Zr4CO (Pnc2) | r2SCAN meta-GGA | bulk modulus B_0: 161 GPa
HF (Cmcm) | r2SCAN+rVV10 | bulk modulus B_0: 19 GPa
Sr2Rh4Sn3As (P-4m2) | r2SCAN meta-GGA | bulk modulus B_0: 102 GPa
VWIrPt (Pmmm) | r2SCAN meta-GGA | bulk modulus B_0: 314 GPa
TiMnFe4 (F-43m) | r2SCAN meta-GGA | bulk modulus B_0: 155 GPa
TiFeIrAl (F-43m) | r2SCAN meta-GGA | bulk modulus B_0: 231 GPa
SrPdPtBi2 (P21/m) | r2SCAN+rVV10 | bulk modulus B_0: 81 GPa
HfCoRuGa (F-43m) | r2SCAN meta-GGA | bulk modulus B_0: 207 GPa
Zr7As2P2 (Imm2) | r2SCAN meta-GGA | bulk modulus B_0: 138 GPa
La4BiAs2Se (P2/m) | r2SCAN+rVV10 | bulk modulus B_0: 67 GPa
Sr2Sn3O8 (P6_3mc) | r2SCAN meta-GGA | bulk modulus B_0: 107 GPa
NbAg2Zn3 (P4/mmm) | r2SCAN meta-GGA | bulk modulus B_0: 120 GPa